the aqueous oxidation of the Si-Si bond of SiF3-SiH3 (a cluster model of silicon) by H2O2 with F⁻, 3 further explicit waters, etchant at 1 mol/L, its parts already together, multistep oxidation | ωB97M-V/SMD//B3LYP-D4 (remark: this method missed its lab check) | Gibbs energy of the reactant complex relative to the separated reactants (25 °C): 21.6 kJ/mol | Gibbs energy of the first intermediate relative to the separated reactants (adduct, 25 °C): -31.5 kJ/mol | Gibbs energy of the second intermediate relative to the separated reactants (adduct, 25 °C): 15.5 kJ/mol | Gibbs energy of the third transition state relative to the separated reactants (Si-O forms, Si-Si breaks, O-O breaks and H transfer, 25 °C): 30.9 kJ/mol | Gibbs energy of the product complex relative to the separated reactants (25 °C): -577.4 kJ/mol
aqueous-phase scission of the hafnium–oxygen bond in Hf(OH)3-OHf(OH)3 (a molecular model for HfO2) by HF, 4 further explicit waters, etchant at 1 mol/L, a path on which the metal first binds the new group | r2SCAN-D4/SMD//B3LYP-D4 (remark: this method missed its lab check; includes the metal's uptake of water; the metal may hold too few waters; forms with a further bridge, which can be much lower, were left out) | Gibbs energy of the reactant complex relative to the separated reactants (25 °C): -113.9 kJ/mol | Gibbs energy of the first transition state relative to the separated reactants (Hf-F forms, 25 °C): -79.3 kJ/mol | Gibbs energy of the first intermediate relative to the separated reactants (with the bond whole and a new group other than water on the metal, 25 °C): -152.0 kJ/mol | Gibbs energy of the second transition state relative to the separated reactants (2 H transfers, 25 °C): -109.1 kJ/mol | Gibbs energy of the second intermediate relative to the separated reactants (with the bond whole and a new group other than water on the metal, 25 °C): -107.4 kJ/mol | Gibbs energy of the third transition state relative to the separated reactants (Hf-O breaks, 25 °C): -104.0 kJ/mol
aqueous-phase scission of the silicon–oxygen bond in Si(OH)3-OSi(OH)3 (a molecular model for SiO2) by H3PO4, 4 further explicit waters, etchant at 1 mol/L, associative path | r2SCAN-D4/SMD//B3LYP-D4 (remark: this method missed its lab check) | Gibbs energy of the reactant complex relative to the separated reactants (25 °C): -3.4 kJ/mol | Gibbs energy of the first transition state relative to the separated reactants (Si-O forms and H transfer, 25 °C): 48.5 kJ/mol | Gibbs energy of the intermediate relative to the separated reactants (adduct, 25 °C): 25.5 kJ/mol | Gibbs energy of the second transition state relative to the separated reactants (Si-O breaks and 4 H transfers, 25 °C): 57.0 kJ/mol | Gibbs energy of the product complex relative to the separated reactants (25 °C): 2.7 kJ/mol
aqueous-phase scission of the cadmium–selenium bond in Cd(OH)(H2O)2-SeH (a molecular model for CdSe) by HCl, 3 further explicit waters, etchant at 1 mol/L, its parts already together, a path on which the metal first binds the new group | ωB97M-V/SMD//B3LYP-D4 (remark: this method missed its lab check; includes the metal's uptake of water; the metal may hold too few waters) | Gibbs energy of the reactant complex relative to the separated reactants (25 °C): -77.0 kJ/mol | Gibbs energy of the first transition state relative to the separated reactants (Cd-Cl forms and Cd-O breaks, 25 °C): -68.3 kJ/mol | Gibbs energy of the intermediate relative to the separated reactants (with the bond whole and a new group other than water on the metal, 25 °C): -90.4 kJ/mol | Gibbs energy of the second transition state relative to the separated reactants (Cd-Se breaks, 25 °C): -42.6 kJ/mol | Gibbs energy of the product complex relative to the separated reactants (25 °C): -52.3 kJ/mol